Task: estimate the r2SCAN+U+rVV10 result for CoSn2O2F3 in C2/m (remark: the magnetic order is undecided).
Answer: net moment 0.0 μB per atom

Q: What does r2SCAN+rVV10 give for ScInHfS5 in P-1?
A: The energy of formation is -1.6 eV per atom.

Task: estimate the r2SCAN result for Sr2LaO3 in C2/m.
Answer: density 5.86 g/cm³, energy above competing phases 50 meV/atom, cohesive energy 5.65 eV/atom and states at Fermi level 0.11 per eV per atom

Q: What does HSE06 give for InAl(OH)2F4 in Imma?
A: The computed least direct gap is 5.74 eV, the density is 2.88 g/cm³ and the energy above competing phases is 27 meV/atom.

Task: estimate the r2SCAN+rVV10 result for GeTa2Te6 in C2/c.
Answer: volume 32 Å³ per atom

Q: What does HSE06+D3 give for YTaF8 in P21?
A: The net moment is 0.0 μB per atom.

Task: estimate the r2SCAN+rVV10 result for Th5CdAs4 in R-3m.
Answer: shear modulus 42 GPa and Young's modulus 109 GPa

Q: What does r2SCAN+U give for spinel cobalt orthosilicate?
A: The shear modulus is 90 GPa and the Young's modulus is 236 GPa.
In the lab, Co2SiO4 (olivine, Pnma) shows a shear modulus of 62 GPa (single crystal, 298 K, Hill average of single-crystal constants, resonance).

Q: What does r2SCAN+rVV10 give for La2Ni2Se5 in Pbam?
A: The largest atomic moment is 1.01 μB, the magnetisation is 0.00 T, the size of the spin polarisation at Fermi level is 0.00 % and the lead of parallel spins over the best other order is -40 meV per magnetic atom.

Q: What does PBEsol give for a (110) slab of Co20Al3B6 in Fm-3m?
A: The surface energy is 2.9 J/m².

Q: What does r2SCAN+rVV10 give for LaMg2MnGaP4 in Cm?
A: The density is 3.84 g/cm³, the energy above competing phases is 59 meV/atom, the cohesive energy is 4.04 eV/atom and the states at Fermi level is 0.07 per eV per atom.

Task: estimate the r2SCAN result for Co2NiPt in P4/mmm.
Answer: bulk modulus 224 GPa

Q: What does r2SCAN+U give for Cu2Mn(PO4)2 in P1?
A: The bulk modulus is 104 GPa.

Task: estimate the PBEsol+DMFT at 600 K with a fixed double counting result for Zr2TiBi in I4/mcm (double counting: fixed, bands: pbesol, kelvin: 600).
Answer: magnetic ions' share of the states at the poorer edge of the gap by DMFT, taken as 0 if there is no gap or a wide band sets it 0.00 %

Q: What does r2SCAN give for Sr3YScAs4 in Cm?
A: The volume is 29 Å³ per atom.

Q: What does r2SCAN+U give for MoPO4 in Cmcm?
A: The density is 4.46 g/cm³.